Calculated properties

- polar Pca2₁ HfO2 containing Er on 6.25% of cation sites together with compensating O-site vacancies on 1.56% of O sites, (111) film, -2% epitaxial strain, one Hf30Er2O63 SQS supercell: r2SCAN+rVV10 ECN of Er 6.4, mean bond length around Er 2.229 angstrom, ECN of Hf 6.7, mean bond length around Hf 2.115 angstrom, ECN of O 3.4, mean bond length around O 2.119 angstrom